DFT results

| Formula | Space group | System | Functional | Remark | Result |
|---|---|---|---|---|---|
| Al6P2AsSb3 | P3m1, #156 | - | vdW-DF-cx | doubtful: it includes the strain energy of another functional's geometry | formation energy -0.3 eV/atom |
| Hg3PtSn8 | Pm-3m, #221 | - | HSE06 hybrid DFT | - | elastic constant C11 64.36 GPa; elastic constant C12 45.95 GPa; elastic constant C44 -0.07 GPa |
| CdZr2Al | P4/mmm, #123 | - | HSE06 hybrid DFT | - | calculated band gap 0.0 eV |
| PbZn3SeTe3 | Pmm2, #25 | - | PET-MAD-S 1.6 (machine-learned potential) | without LO-TO splitting | highest zone-center phonon frequency 185 cm-1 |
| Hf4PtPd | P4/mmm, #123 | - | r2SCAN meta-GGA | - | density of states within about 0.2 eV of the Fermi level 0.546 states/eV per atom; Drude plasma energy (mean over directions) 4.856 eV; Drude plasma energy (in the basal plane) 5.076 eV; Drude plasma energy (along c) 4.385 eV; resistivity times mean free path, ρλ (mean over directions) 12.58 10⁻¹⁶ Ω m²; resistivity times mean free path, ρλ (in the basal plane) 11.76 10⁻¹⁶ Ω m² |
| Li2Ga2S2TeSe | C2, #5 | - | r2SCAN meta-GGA | - | mean distance from Te to its 4 nearest neighbours 2.656 Å; mean distance from Se to its 4 nearest neighbours 2.476 Å |
| Mg2ScSn | P4/mmm, #123 | +2.4% biaxial strain in the (001) plane | r2SCAN+SOC | - | volume 22 Å³/atom |
| MgO2 | Pa-3 | -1.5% biaxial strain in the (001) plane, other dimensions held | DFT (PBEsol) | without LO-TO splitting | highest zone-center phonon frequency 922 cm-1 |
| Fr2CdTe2 | Ibam | - | DFT (PBEsol) | - | formation energy -0.8 eV/atom |
| Na2ThAu2Se4 | C2/m, #12 | - | PET-MAD-S 1.6 (machine-learned potential) | - | volume 25 Å³/atom |
| Zn2HgPI3 | Pm | - | TASK | - | mean electron effective mass 0.26 m_e |
| Sc4PSb3 | Cmmm, #65 | - | DFT (PBEsol) | - | density of states within about 0.2 eV of the Fermi level 0.200 states/eV per atom |
| BaMgSe2O6 | R-3, #148 | - | HSE06 hybrid DFT | - | density 4.590 g/cm³; mean distance to the nearest neighbour 1.854 Å; lattice constant a 5.446 Å; lattice constant c 17.56 Å; mean distance from the Mg site to its 6 nearest neighbours 2.120 Å |
| InAl3N4 | Amm2 | +1.5% biaxial strain in the (001) plane | r2SCAN meta-GGA | - | calculated smallest direct gap 2.435 eV |
| ZrNb5 | C2/m, #12 | - | PET-MAD-S 1.6 (machine-learned potential) | - | shear modulus (Hill average) 19.31 GPa; Young's modulus (Hill average) 54.81 GPa; Poisson's ratio (Hill average) 0.419; longitudinal speed of sound in a polycrystal 4.127 km/s; transverse speed of sound in a polycrystal 1.540 km/s; elastic Debye temperature 195.4 K |
| TeSe2 | C2/m, #12 | -1% uniaxial strain along [001] | optPBE-vdW | without LO-TO splitting | highest zone-center phonon frequency 196 cm-1 |
| MoCr7 | I4/mmm | -1% biaxial strain in the (001) plane | r2SCAN meta-GGA | - | lattice constant a 4.027 Å; lattice constant c 11.59 Å; density 8.125 g/cm³; mean distance to the nearest neighbour 2.465 Å; shortest distance from Mo to its first shell of neighbours 2.504 Å; longest distance from Mo to its first shell of neighbours 2.504 Å |
| SrLaCdIn | F-43m, #216 | - | HSE12s | - | calculated band gap 0.0 eV |
| HfSn3S6Se2 | R-3m | - | PET-MAD-S 1.6 (machine-learned potential) | without LO-TO splitting | highest zone-center phonon frequency 331 cm-1 |
| BaCaAu2Ag2 | P-3m1, #164 | - | r2SCAN meta-GGA | - | lowest optical phonon at the zone centre (negative if imaginary) 44.65 cm⁻¹ |
| Sr4ZrPb3O12 | P-1, #2 | +1.6% biaxial strain in the (010) plane, other dimensions held | r2SCAN+SOC | - | energy relative to the unstrained cell 6.866 meV/atom; mean in-plane stress, positive in tension 4.575 GPa |
| CdNSe2S | P-1, #2 | - | r2SCAN meta-GGA | - | density of states within about 0.4 eV of the Fermi level 0.183 states/eV per atom |
| YAlF6 | Fm-3m, #225 | - | PET-OMat-S (machine-learned potential) | - | lowest optical phonon at the zone centre (negative if imaginary) 57.15 cm⁻¹ |
| ZnGaSnSb3 | Imm2, #44 | - | AM05 | doubtful | density of states within about 0.4 eV of the Fermi level 0.107 states/eV per atom |